First-principles data

crystal; symmetry; case; theory; remark; result
NiSi2; Fm-3m, no. 225; Ru interstitial migration; r2SCAN; -; "Bader atomic charge of ruthenium in the transition-state configuration -1.12 e; μ(Ru) at the transition state 0 μB; relaxation volume at the saddle point 16.5 Å3; nearest ruthenium-silicon distance at the transition state 2.23 Å; nearest ruthenium-nickel distance at the transition state 2.47 Å"
clean Ru(0001) surface; -; "surface Ru atom (bonded to 9 Ru, and to Mo of the adsorbate; 0.1 Å below the adsorbate-free surface's top heavy atom) beside intact adsorbed Mo(NtBu)2(NMe2)2, surface coverage 0.63 nm⁻²"; r²SCAN on r²SCAN+rVV10 geometries; partly dissociated, with a bond stretched by over 18%; "net Bader charge of the ruthenium atom in the ground state -0.16 e; Q_Bader of Ru (final state, incl. core-hole charge) -0.45 e"